crystal; symmetry; system; method; E_form [eV/atom]; observed
Sc2PdGe6; Cmce, no. 64; -; BEEF-vdW; -0.40; -
ZnBeSe2; P-4m2, no. 115; -; r2SCAN+rVV10; -0.86; -
Ca9Si4O16(O2); P2_1/c, no. 14; -; hybrid DFT (HSE06); -3.03; -
TlY7N7; P4/mmm, no. 123; -; DFT (r2SCAN); -1.74; -
TlAg7CuMg16Ga7S32; P-42m; -; r2SCANh; -1.15; -
IrMoO6; P2_1/c, no. 14; -; DFT (r2SCAN); -1.27; -
ordered Ba0.5Ca0.5H2; P2_1/c, no. 14; -; DFT (r2SCAN); -0.63; -
Li2ZnSe2; Pmm2, no. 25; -; r2SCAN+rVV10; -1.14; -
HfTiTaC2N; P6_3mc, no. 186; -; DFT (r2SCAN); -1.26; -
Zn3BeS4; I-42m, no. 121; -; HSEsol; -1.03; -
Hf4CN2; C2/m, no. 12; -; DFT (r2SCAN); -1.38; -
Ca4Ga6O12(O2); Cmc21; -; hybrid DFT (HSE06); -2.27; -
Fe2Ga5Si; Pnnm; -; DFT (r2SCAN); -0.07; -
Ni2GeTe; P3m1; -; DFT (r2SCAN); -0.23; -
BaTe2; I4/mcm; -; r2SCAN+rVV10; -1.43; -
Ge2Sb; Cmcm, no. 63; -; DFT (r2SCAN); 0.14; -
Pd5Tl3; C2/c, no. 15; -; DFT (r2SCAN); -0.26; -
Cu6GaGe; P-6m2; -; DFT (r2SCAN); -0.04; -
YHf2Au7; P4/nmm, no. 129; -; DFT (r2SCAN); -0.63; -
CsRbAg2PdTe3; Pbcm; -; r2SCAN+rVV10; -0.60; -
Sc4Nb4F27; P-1; -; DFT (r2SCAN); -3.67; -
KSrSiTe3; Cmce, no. 64; -; DFT (r2SCAN); -1.11; -
ordered ThGe0.125Si0.875; Cm, no. 8; -; DFT (r2SCAN); -0.72; -
BaSrGeSi3; Pnma; -; DFT (r2SCAN); -0.47; -
CoAs2O4; P42/mbc; -; r2SCAN+U; -1.36; -
germanium selenide; Pnma, no. 62; NM calculation; r2SCAN+D4; -0.19; -
calcium tetraborate; Pnma, no. 62; -; DFT (r2SCAN); -2.79; CaB4O7 (P21/c): formation enthalpy -3488 kJ/mol (298 K)
AuGe16F31; Pm, no. 6; -; r2SCAN+rVV10; -2.09; -
alpha-VTeO4; -; -; r2SCAN+U+rVV10; -1.82; -
Na2Li2ZnTeO6; Fddd, no. 70; -; hybrid DFT (HSE06); -1.62; -
MgZn2O3; Cmc2_1, no. 36; -; DFT (r2SCAN); -2.05; -
RhIrGe; Pnma; -; DFT (r2SCAN); -0.29; -